HSE06 run on α-Ga2O3 in No. 167, interstitial Mg atom (Mg(i)), charge state +2 finished: separation between the magnesium atom and each of its 6 nearest oxygen atoms = 2.00 angstrom, Mg–O stretching force constant for the 6 nearest O neighbors = 4.3 eV/Å², separation between the magnesium atom and each of its 2 nearest gallium atoms = 2.37 angstrom, Mg–Ga stretching force constant for the 2 nearest Ga neighbors = 8.9 eV/Å²